{"formula": "Cr3MoFeCoB4", "sg": "Pm", "xc": "SevenNet-l3i5 (machine-learned potential)", "volume [Å³/atom]": 9}
{"formula": "CsK3Cl4", "sg": "Pm-3m", "xc": "GGA-PBE", "mean electron mass [m_e]": 0.46}
{"formula": "YNbO4", "sg": "P2/c", "case": "(001) slab, 10.5 Å thick layer", "xc": "GGA-PBEsol", "electron affinity [eV]": 3.7}
{"formula": "ZrTiO4", "sg": "P21212", "case": "(010) slab, 12.8 Å thick layer", "xc": "GGA-PBE", "ionization energy [eV]": 6.6}
{"formula": "In3Al2P5", "sg": "R3m", "case": "(11-20) slab, 8.2 Å thick layer", "xc": "GGA-PBE", "surface energy [J/m2]": 0.6}
{"formula": "NaCrO2", "sg": "C2/m", "case": "neutral chromium on the sodium site (Cr_Na), simulation box of 32 atoms", "xc": "LDA", "remark": "doubtful: the moment doesn't fit the electron count, so bands are partly filled on this k-mesh", "calculated widest gap near the Fermi level [eV]": 0.795, "calculated gap between filled and empty levels [eV]": 0.000}
{"formula": "Cs2AgYCl6", "sg": "Fm-3m", "case": "cerium atom occupying an yttrium lattice site (Ce_Y), 1-in-4 replacement", "xc": "GGA-PBEsol", "net spin moment of the cell [μB]": 1, "largest spin moment on one atom [μB]": 0.991}
{"formula": "TiWTe8", "sg": "P422", "case": "(100) surface, 19.3 Å film", "xc": "GGA-PBE", "remark": "doubtful: it includes the strain energy of another functional's geometry", "surface energy [J/m2]": 0.1}